First-principles data

NaTa3O8 (Ibam)
functional: r²SCAN + SOC
r2SCAN-calculated gap including spin-orbit effects: 3.21 eV

Hf2Zn3Al (Fmmm, orthorhombic)
functional: r²SCAN
volume per atom: 16.7 Å3/atom

Cs2RbBi2Br9 (P321, trigonal)
functional: HSE06
calculated energy gap: 3.23 eV

sillenite Bi12GaO20
functional: r²SCAN
Vzz at the Bi nucleus: -63.5 ×10²¹ V/m²
η of the EFG at Bi: 0.15
Bi NQCC (absolute value): 648 MHz
highest-frequency Bi NQR line: 108 MHz
Vzz at the Ga nucleus: 0.00 ×10²¹ V/m²